First-principles data

At the MACE-MPA-0 (machine-learned potential) level, Sc incorporated on the Cu sublattice (Sc_Cu) (site 1 of 2) in famatinite-type Cu3AsSe4 (1 of 12 replaced) shows a substitution energy E_sub of -2.62 eV.
According to PET-OMat-S (machine-learned potential), Hg substituting for Ga (site 3 of 3) in YCu6Ga6 in C2/m (1 in 12) has a substitution energy E_sub of 0.87 eV.
At the TM level, Na substituting for Mo in beta-MoB2 in R-3m (1 in 8) (remark: doubtful: it includes the strain energy of another functional's geometry) shows a substitution energy E_sub of 3.83 eV.
At the MACE-MPA-0 (machine-learned potential) level, Sr incorporated on the La sublattice (Sr_La) (8-fold site) in La3 Pd2 Sn4 in C2/m (1 of 12 replaced) shows a substitution energy E_sub of 0.49 eV.
According to MACE-MPA-0 (machine-learned potential), Co incorporated on the Ir sublattice (Co_Ir) (site 2 of 3) in B4 Ir5 La2 in Fmmm (1 of 15 replaced) has a substitution energy E_sub of 0.65 eV.
According to r2SCAN, Cd incorporated on the Mg sublattice (Cd_Mg) in Mg1 Rh1 Zn1 Zr1 in F-43m (1 of 8 replaced) has a substitution energy E_sub of 0.46 eV.
At the HSE06 level, Cd incorporated on the Hg sublattice (Cd_Hg) in Ge1 Hg1 I6 K2 in R3 (1 of 4 replaced) (remark: doubtful: it includes the strain energy of another functional's geometry) shows a substitution energy E_sub of -0.52 eV.
At the PET-OMAD-S+D3(BJ) (machine-learned potential) level, Cu substituting for Ag in SrAg2GeS4 in I222 (1 in 8) shows a substitution energy E_sub of -0.12 eV.
According to r2SCAN+SOC, Na incorporated on the Ca sublattice (Na_Ca) (8-fold site) in Ca2 Ga1 Ir2 Si1 in P4mm (1 of 8 replaced) (remark: doubtful: it includes the strain energy of another functional's geometry) has a substitution energy E_sub of 0.95 eV.
At the r2SCAN+rVV10 level, Co incorporated on the Ti sublattice (Co_Ti) in Ti2AlC MAX phase in P63/mmc (1 of 16 replaced) shows a substitution energy E_sub of 2.74 eV.
At the r2SCAN level, Bi incorporated on the Se sublattice (Bi_Se) (next to 3 Cd and 1 Zn) in Cd3 S5 Se3 Zn5 in Pm (1 of 6 replaced) shows a substitution energy E_sub of 2.90 eV.
According to r2SCAN, Ge incorporated on the In sublattice (Ge_In) in In1 La2 N1 Sr1 in P2/m (1 of 6 replaced) has a substitution energy E_sub of -0.28 eV.